{"compound": "Ta4WMo", "space_group": "P4/mmm", "method": "EAM (force field)", "bulk modulus B0 [GPa]": 215}